Simulation summary

Q: What does r2SCAN+U give for FeF3 (I4/mcm)?
A: The volumetric mass density is 3.38 g/cm³.
Experiment gives FeF3 (R-3c) a density of 3.52 g/cm³ (293 K).

Task: estimate the r2SCAN+U result for double perovskite La<sub>2</sub>CoIrO<sub>6</sub>.
Answer: modulus of rigidity 43 GPa and Young's modulus (Y) 120 GPa

Task: estimate the r2SCAN+rVV10 result for Tl2CdSnTe4 (I-42m).
Answer: E<sub>f</sub> -0.4 eV/atom

Q: What does r2SCAN+rVV10 give for triclinic BiCu<sub>4</sub>O<sub>3</sub> (bismuth copper oxide) (P-1)?
A: The E<sub>f</sub> is -0.7 eV/atom.

Task: estimate the r2SCANh result for cubic KSrTiRuO<sub>6</sub> (F-43m).
Answer: magnetic moment 0.0 μB per atom

Task: estimate the r2SCAN+rVV10 result for orthorhombic ReNBr (Pmmn).
Answer: magnetic moment 0.0 μB per atom

Task: estimate the r2SCAN result for tetragonal Zn<sub>2</sub>GeO<sub>3</sub> (P4/nmm).
Answer: volumetric mass density 5.66 g/cm³, energy above the convex hull of competing phases 304 meV per atom and crystal binding energy relative to isolated atoms 3.82 eV/atom

Task: estimate the r2SCAN+rVV10 result for tetragonal SnWO<sub>3</sub> (tin tungsten oxide) (P4/nmm) (remark: the magnetic order is undecided).
Answer: highest magnetic moment on any atom 0.13 μ_B, saturation magnetization 0.03 T, magnitude of the spin polarization at the Fermi level 14 % and E(lowest non-FM order) − E(FM) 3 meV per magnetic atom

Q: What does r2SCAN give for triclinic Ba<sub>2</sub>TaO<sub>5</sub> (barium tantalum oxide) (P1)?
A: The volumetric mass density is 6.69 g/cm³, the energy above the convex hull of competing phases is 50 meV per atom and the crystal binding energy relative to isolated atoms is 6.29 eV/atom.

Task: estimate the r2SCAN result for hexagonal Co<sub>2</sub>ZnGe (cobalt zinc germanide) (P-6m2).
Answer: average volume per atom 12 Å^3/atom

Task: estimate the r2SCAN result for La3Co4Ni11 (Cmmm).
Answer: magnetic moment 0.6 μB per atom

Q: What does r2SCAN+rVV10 give for rhombohedral PbPuTe<sub>2</sub> (lead plutonium telluride) (R-3m)?
A: The average volume per atom is 34 Å^3/atom.